Simulation summary

A sheet of HfSeTe (two layers, turned 180°, Te over Te) was studied in PBE+D3(BJ), where its WF equals 4.80 eV.
A sheet of Cl2InY (2L, θ = 180°, Cl atop Y) was studied in PBE+D3(BJ) (remark: doubtful), where its WF equals 4.58 eV.
A sheet of B2CTe (2L, θ = 180°, B atop Te) was studied in LDA (remark: doubtful), where its WF equals 3.16 eV.
Within rev-vdW-DF2, a sheet of PtTe (two layers, parallel, Te over Te) is found to have a WF of 4.83 eV.